Simulation summary

formula, space group, case, method, remark, "initial-state Zr 3d BE shift vs. pristine bulk (one atom, 2.8 Å from defect center) [eV]", "initial-state Zr 3d BE shift vs. pristine bulk (one atom, 3.5 Å from defect center) [eV]", "initial-state Zr 3d BE shift vs. pristine bulk (one atom, 5.8 Å from defect center) [eV]"
ZrSiO4, I4_1/amd, "phosphorus incorporated on the silicon sublattice next to fluorine incorporated on the oxygen sublattice (PSi–FO), q = 0", r2SCAN, "such values missed their lab check, which had only other elements", 0.12, 0.06, -0.29